Computed values

| crystal | case | functional | remark | result |
|---|---|---|---|---|
| amorphous multicomponent oxide with In, Ga and Zn cations in a mole ratio of 1:3:2 | O atom (neighbours Ga at 1.85 Å (which has 4 O), Ga at 1.89 Å (4 O), Ga at 1.98 Å (5 O), In at 2.49 Å (6 O); 2.43 Å from the defect) at an O vacancy (charge +2; the missing O was bonded to 1 In, 2 Ga and 1 Zn; nearest metals In at 2.0 Å, Ga at 2.3 Å, Zn at 2.4 Å, Ga at 2.4 Å and In at 2.7 Å), smeared by 1 eV, energy axis anchored to the peak position measured for ZnO | r2SCAN with a full core hole | not checked against measurements; a learned potential made the glass; includes a lasting rearrangement of the glass | peak cross-section of the O K-edge absorption (1st of 3 peaks) 1.28 Mb; peak cross-section of the O K-edge absorption (2nd of 3 peaks) 0.98 Mb; peak cross-section of the O K-edge absorption (3rd of 3 peaks) 0.71 Mb |
| a-InGaO (In:Ga = 1:5) | O atom (neighbours Ga at 1.81 Å (which has 4 O), In at 2.15 Å (6 O), In at 2.15 Å (6 O)), quenched sample no. 5, free of defects, convolved with a 1 eV broadening function, energies calibrated on the observed peak of ZnO | LAK with a full core hole on r2SCAN geometries | not checked against measurements; a learned potential made the glass | peak cross-section of the O K-edge absorption (1st of 2 peaks) 1.16 Mb; peak cross-section of the O K-edge absorption (2nd of 2 peaks) 0.82 Mb |
| a-InGaO (In:Ga = 2:1) | O atom (of a hydroxyl; neighbours In at 2.22 Å (which has 5 O), Ga at 2.22 Å (6 O), In at 2.43 Å (6 O); H at 0.971 Å; 0.97 Å from the defect) at interstitial H (charge +1; as a hydroxyl; nearest metals In at 2.6 Å, Ga at 2.6 Å, In at 2.7 Å, In at 2.8 Å and In at 3.5 Å), smeared by 1 eV, energy axis anchored to the peak position measured for ZnO | LAK with a full core hole on r2SCAN geometries | not checked against measurements; a learned potential made the glass | peak cross-section of the O K-edge absorption (the only peak) 1.52 Mb |
| amorphous multicomponent oxide with In, Ga and Zn cations in a mole ratio of 2:1:1 | O atom (neighbours Ga at 1.98 Å (which has 5 O), In at 2.11 Å (5 O), In at 2.20 Å (6 O), In at 2.32 Å (6 O)), quenched sample no. 8, free of defects, convolved with a 1 eV broadening function, energies calibrated on the observed peak of ZnO | r2SCAN with a full core hole | not checked against measurements; a learned potential made the glass | peak cross-section of the O K-edge absorption (1st of 2 peaks) 1.13 Mb; peak cross-section of the O K-edge absorption (2nd of 2 peaks) 0.85 Mb |